rutile-type silicon dioxide | DFT-PBEsol | me* 0.43 mₑ; vs observed: SiO2 (amorphous): electron mass = 0.5 m_e (film, tunnelling effective mass, thermally grown thin oxide, Fowler-Nordheim tunnelling)
SSeW (Cm, monoclinic) | DFT (LDA) (remark: doubtful) | me* 0.50 mₑ
Mg2O6SnTi (R3, rhombohedral) | DFT (LDA) (remark: doubtful) | me* 0.85 mₑ
Mg2O6SiTi (Cm, monoclinic) | WC | me* 2.45 mₑ
ordered Cd0.5Mg0.5Te (P-4m2, tetragonal) | DFT (r2SCAN) | me* 0.16 mₑ
ordered Hf0.5Zr0.5GeO4 (P422, tetragonal) | r2SCAN+rVV10 (remark: doubtful) | me* 1.50 mₑ
Zn6P3I2Br (P31m) | GLLB-SC | me* 0.25 mₑ
ordered In0.5Ga0.5S (R3m, rhombohedral), 2D sheet, 3 layers thick | PBE+D3(BJ) | me* 0.21 mₑ
In2Sc3GaN6 (Cm) | DFT-PBEsol | me* 0.33 mₑ
ZnGeHfSnO6 (R3) | DFT (LDA) | me* 0.64 mₑ
Cd2HgMg2Te6Zn (C2, monoclinic) | LDA+U | me* 0.09 mₑ
TiGe2O6 (C2) | PBE+U | me* 1.08 mₑ
PbF4 (I4/mmm), sheet, 2 layers | r2SCAN+D3(BJ) | me* 0.83 mₑ
ordered Zr0.75Ti0.25PdSn (P-43m, cubic) | DFT (r2SCAN) | me* 0.64 mₑ
YSc3AlGaN6 (C2) | DFT-PBE | me* 0.41 mₑ
Al2InN4Y (Cmmm, orthorhombic) | revTPSS | me* 0.15 mₑ
La3YO4I4 (I4mm) | vdW-DF-cx | me* 0.92 mₑ
AlInO6ScY (R3, rhombohedral) | DFT (LDA) | me* 0.46 mₑ
BrMg2P (P-6m2, hexagonal) | GLLB-SC | me* 0.33 mₑ
In2AsO5 (P-1) | DFT-PBE | me* 0.54 mₑ
thallium hexachlorostannate (Tl2SnCl6) (I4/mmm, tetragonal) | DFT (LDA) | me* 0.44 mₑ
Ga-jadeite (GaNaO6Si2) | DFT-PBEsol | me* 0.41 mₑ
thorium tritelluride (ThTe3) (P21/m, monoclinic) | rVV10 (remark: doubtful: differences from other cells or methods may come from unequal k-meshes, smearings or other settings) | me* 0.42 mₑ
ordered Cs0.75Rb0.25H (Pm-3m, cubic) | DFT-PBEsol | me* 0.47 mₑ
ordered Cd0.75Zn0.25Se0.25S0.25Te0.5 (Cm, monoclinic) | PBE+D4 | me* 0.07 mₑ
ordered Na0.5Li0.5CuO2 (P-1, triclinic) | r2SCAN+D3(BJ)-ATM | me* 0.90 mₑ
InS (P63/mmc) | rev-vdW-DF2 | me* 0.13 mₑ; vs observed: InS (orthorhombic, Pnnm): electron mass = 0.4 m_e
Cd3ZnTe2Se2 (Cmm2) | DFT (LDA) | me* 0.05 mₑ
BrClH4Li2O2 (P21/m, monoclinic) | PBE+D3 | me* 0.42 mₑ
ordered Cs2Sb1.5AsP0.5 (Cm, monoclinic) | DFT-PBE | me* 0.69 mₑ
Al5As12Ga4In3 (P1, triclinic) | DFT-PBE | me* 0.05 mₑ
ordered AlTa0.75Nb0.25O4 (Immm, orthorhombic) | DFT-PBE | me* 0.94 mₑ